Calculated properties

## monoclinic C15H17NO2 in P21
r2SCAN+rVV10 results
average volume per atom: 8.6 A^3/atom

## hexagonal BaCu2Ga3 in P6/mmm
r2SCAN results
volume-specific absorption cross-section σ_abs/V of a small sphere in H₂O (400–700 nm): 19 μm²/μm³
volume-specific absorption cross-section σ_abs/V of a small sphere in H₂O (700–1350 nm): 3.7 μm²/μm³

## Ba2ScAlS5 in Cmc21
r2SCAN+rVV10 results
energy above hull (E_hull): 21 meV/atom
crystal binding energy relative to isolated atoms: 5.22 eV atom⁻¹
D_calc: 3.77 g/cc

## tetragonal Ba2Ta5O9 in P4/mmm
r2SCAN results
average Bader charge of Ba: 1.59 e
average Bader charge of Ta: 1.81 e
average Bader charge of O: -1.36 e

## monoclinic Si(NH2)2F2 in C2/m
r2SCAN+rVV10 shifted to the HSE06 gap results
n at 589 nm along the indicatrix axis 40° from the crystallographic c axis: 1.56
refractive index at 589 nm in a direction 24° from the a axis: 1.58
real part of the refractive index for E ∥ b at 589 nm: 1.59

## triclinic C8H12Cl2N2O2 in P-1
r2SCAN+rVV10 results
average Bader charge of C: 0.57 e
average Bader charge of H: 0.09 e
average Bader charge of O: -1.24 e
average Bader charge of N: -1.28 e
average Bader charge of Cl: -0.28 e

## cubic Ca3MgGa in Pm-3m
r2SCAN results
Bader volume averaged over Ca sites: 18.2 Å³
Bader volume averaged over Mg sites: 44.6 Å³
Bader volume averaged over Ga sites: 51.2 Å³

## rhombohedral Sr2Pt3O8 in R-3m
r2SCAN results
Bader volume averaged over Sr sites: 17.8 Å³
Bader volume averaged over Pt sites: 13.9 Å³
Bader volume averaged over O sites: 13.5 Å³

## tetragonal Pd12Pt3Zn in P4/mmm
r2SCAN results
average volume per atom: 14.9 A^3/atom

## monoclinic K2DyBiSe4 in P2/m
r2SCAN+rVV10 results
remark: 4f levels left out
energy above hull (E_hull): 1 meV/atom
D_calc: 5.44 g/cc
SOC-corrected formation energy: -1.456 eV atom⁻¹

## triclinic MnCr3(PO4)6 in P1
HSE06 results
calculated band gap: 1.12 eV

## trigonal EuCd2As2 in P-3m1
r2SCAN+rVV10 results
m(Eu): 6.85 μ_B

## CeMoN3 in Pnma
r2SCAN results
imaginary part of the dielectric constant due to interband transitions at 3 eV: 12
imaginary part of the dielectric constant due to interband transitions at 5 eV: 5.5

## triclinic LiYbFeF6 in P-1
r2SCAN+U results
nearest-neighbour bond length d(Fe–F): 2.00 Å
nearest-neighbour bond length d(Li–F): 2.00 Å
nearest-neighbour bond length d(Yb–F): 2.18 Å

## Sr2Ni3RhAs4 in P-4m2
r2SCAN results
total magnetic moment per atom: 0.00 μ_B/atom

## orthorhombic Hf2RhIrGe2 in Pmc21
r2SCAN results
ΔEf: -0.92 eV atom⁻¹

## NaLiTl2Te2 in Ibam
r2SCAN+rVV10 results
ΔEf: -0.70 eV atom⁻¹

## monoclinic CoNi2 in C2/m
r2SCAN results
3d-projected electron count per Co site in the occupied bands: 7.7
EF-referenced center of mass of the occupied Co 3d partial DOS: -2.93 eV
3d-projected electron count per Ni site in the occupied bands: 8.8
EF-referenced center of mass of the occupied Ni 3d partial DOS: -2.40 eV

## tetragonal HfNi5P in P4/mmm
r2SCAN results
bare Drude plasma energy: 2.68 eV
minimum Drude plasma frequency over polarization directions: 2.58 eV
energy of the lowest plasmon mode: 18.32 eV
opaque-surface solar absorptance α_sol: 43 %
visible transmittance T_vis at a film thickness of 10 nm: 16 %
hyperbolic spectral bandwidth Δ(ħω): 0.00 eV

## cubic LaSb3 in Pm-3m
r2SCAN+rVV10 results
Drude plasma frequency: 7.23 eV
Fermi velocity vF (rms): 9.98 ×10⁵ m/s
figure of merit ρ0λ: 10.0 ×10⁻¹⁶ Ω m²

## SrRuSbO6 in P312
r2SCAN results
energy separation to the next valence band of the same spin: 0.04 eV

## trigonal NiCuSn2 in P-3m1
r2SCAN results
average volume per atom: 17.7 A^3/atom

## orthorhombic dimanganese arsenide in Pnma
r2SCAN results
Bader volume averaged over Mn sites: 12.4 Å³
Bader volume averaged over As sites: 21.1 Å³

## tetragonal LaFeNiP2 in I-4m2
r2SCAN results
PDOS(EF) of lanthanum 5d orbitals per eV per atom of La: 0.65
PDOS(EF) of lanthanum 4f orbitals per eV per atom of La: 0.13
PDOS(EF) of iron 3d orbitals per eV per atom of Fe: 0.78
PDOS(EF) of nickel 3d orbitals per eV per atom of Ni: 0.50
PDOS(EF) of phosphorus 3p orbitals per eV per atom of P: 0.28